DFT results

Formula & Symmetry & Theory & Result \\
\hline
InSr$_{6}$Ba$_{2}$ & Pm, monoclinic & r2SCAN meta-GGA & formation enthalpy -0.12 eV atom⁻¹ \\
Cs$_{3}$B$_{13}$H$_{16}$ & P23, cubic & r2SCAN meta-GGA & energy above the hull (EAH) 33 meV/atom; atomization energy per atom 4.15 eV atom⁻¹; density ρ 1.94 g/cm^3 \\
ordered Cd$_{0.125}$Zn$_{0.875}$Se & F$\bar{4}$3m, cubic & r2SCAN meta-GGA & ⟨V$_{Bader}$⟩(Cd) 20.9 Å^3; ⟨V$_{Bader}$⟩(Zn) 14.9 Å^3; ⟨V$_{Bader}$⟩(Se) 31.3 Å^3 \\
TaFe$_{3}$Ra$_{3}$Si$_{2}$O$_{14}$ & P321, trigonal & r2SCAN+U & calculated direct gap E$_{g}$^dir 3.12 eV; calculated band-gap energy (incl. SOC) 2.96 eV \\
Ba3Cu2Fe2O5Se2 & I4/mmm & r2SCAN meta-GGA & 11 component of the elastic stiffness tensor in Voigt notation 160 GPa; 12 component of the elastic stiffness tensor in Voigt notation 86.5 GPa; 13 component of the elastic stiffness tensor in Voigt notation 61.1 GPa; 33 component of the elastic stiffness tensor in Voigt notation 116 GPa; 44 component of the elastic stiffness tensor in Voigt notation 45.9 GPa; 66 component of the elastic stiffness tensor in Voigt notation 74.0 GPa \\
V3O5F & Pm & r2SCAN+U shifted to the HSE06 gap & calculated optical absorption onset relative to E$_{g}$ 0.20 eV; E$_{onset}$ (direct absorption, α = 10/μm) 1.17 eV; absorption coefficient at 589 nm from direct transitions 23 per μm; maximum theoretical PV efficiency for a 0.5-micrometer-thick absorber (direct absorption only) 24.8 % \\
InRhPr & P$\bar{6}$2m, hexagonal & r2SCAN meta-GGA & σ$_{abs}$/V for a small spherical nanoparticle in water at λ = 400–700 nm 15 μm²/μm³; σ$_{abs}$/V for a small spherical nanoparticle in water at λ = 700–1350 nm 6.5 μm²/μm³ \\
BiPd$_{5}$ & C2/m, monoclinic & r2SCAN meta-GGA & mean Bader charge on palladium atoms -0.14 e; mean Bader charge on bismuth atoms 0.72 e \\